Formula  Symmetry  Case  Functional  Remark  Result
dried amorphous SiO2, with strained, exposed Si and 1.4 free OH per nm²  -  reaction O-H* + SiH3(NiPr2) → O-SiH3* + HNiPr2 (first ligand exchange), 1.45 nm² supercell  r²SCAN+rVV10  a more strongly bound state lies off this path; may bind too strongly, as part of the slab is held; one patch of a glass that a learned potential made; the gas binds more strongly elsewhere, from where a barrier would be higher  zero-point vibrational energy (ZPVE) correction to the barrier from the adsorbed state 0.03 eV; ZPE correction to E_ads (before reaction) 0.01 eV
ZrSiO4  I41/amd  interstitial Ni, in the lowest form on its migration path  PBEsol  the supercell may bias an open shell's anisotropy; not checked against measurements  lowest principal value of the defect elastic dipole, q = +2, Fermi energy at the valence-band maximum (expansion positive) 6.1 eV; middle principal elastic dipole moment at charge +2, Fermi level at VBM (sign convention: positive expands the crystal) 6.4 eV; highest elastic dipole principal value for the defect with charge +2, Fermi level at the top of the valence band (expansion positive) 13.9 eV
α-alumina  R-3c, No. 167  La_Al-F_O complex, charge 0, spin 1/2, about C1 symmetry, nucleus: O with 4 Al at 1.86 to 1.98 Å, 1.9 Å from the atom with the most spin  PBEsol on HSE06 geometries  this charge is never the stable one  isotropic part of the ¹⁷O hyperfine tensor -63.9 MHz; ¹⁷O anisotropic hfi parameter (A∥ − a)/2 -3.93 MHz; ¹⁷O nuclear quadrupole coupling e²Qq/h 2.14 MHz; spin density integrated over the atom's Voronoi cell 0.036 electrons
free-standing (001) slab of antipolar orthorhombic (Pbca) ZrO2 with 6 cation layers  -  (hkl) on the 10.1 × 5.3 × 5.1 Å cell, no adsorbates, 1 Ge replacing Zr per 53 Å² in-plane cell, dopants in the mid-film layers  one-shot HSE06 on r²SCAN+rVV10 orbitals and geometries  not checked against measurements  solution energy (rutile GeO2 consumed, monoclinic ZrO2 formed) 1.086 eV per Ge
amorphous InGaZnO4 slab bearing 6.9 OH per square nanometer of surface  -  band of the Si-N stretch of NH bonded to C and Si (mixed with the rock of SiH2 bonded to N and O; one mode per cell) at the reacting site before the step O-SiH2(NHtBu)* + H2O → O-SiH2(OH)* + tBuNH2 (earlier: SiH2(NHtBu)2 binds at O-H and loses NHtBu as tBuNH2), cell area 1.2 nm²  PBEsol  one small patch, and a learned potential made the glass  average interatomic distance in the bonds that stretch 1.761 Å
La,Mo-codoped polar orthorhombic ZrO2 (Pca2₁) with 12.5% La and 6.25% Mo on the cation sites  -  zero stress, single Zr26La4Mo2O64 SQS, single domain, axis 1 ∥ long axis, axis 3 ∥ P (fluorite reference)  PBEsol  not checked against measurements  elastic tensor component C44 64 GPa; elastic tensor component C55 53 GPa; elastic tensor component C66 85 GPa
hydrolysis of the Si–N bond in the silicon nitride cluster model Si(OH)3-NHSiH3 by water in aqueous solution  -  A-type (associative) path, +1 explicit H2O, neat water  B3LYP-D4/C-PCM  this method missed its lab check; ωB97M-V's Si-N barriers are far below those from measured etch rates  free energy difference at 25 °C between the two points that fix the ωB97M-V barrier (upper minus lower) 104.5 kJ mol⁻¹
Janus MoSSe homobilayer with atomic sequence Se-Mo-S-S-Mo-Se and stacking sequence AbA BcB from bottom to top  -  P = 4 GPa along the layer normal, ABC notation starting at the bottom, uppercase for anion sites  r²SCAN+rVV10  not checked against measurements  van der Waals gap (distance between facing atomic planes) 2.734 Å; electrostatic potential offset between vacuum plateaus (top minus bottom) -118.6 mV; rigid-layer shear mode frequency 29.2 cm⁻¹; interlayer breathing mode of rigid layers 52.3 cm⁻¹; splitting between the two highest valence bands at K 125 meV; average electrostatic potential at the top-layer atoms relative to the bottom-layer atoms -116.0 mV